{"formula": "Nb2RuMo", "sg": "P4/mmm", "xc": "PET-OMat-S (machine-learned potential)", "bulk modulus K [GPa]": 220}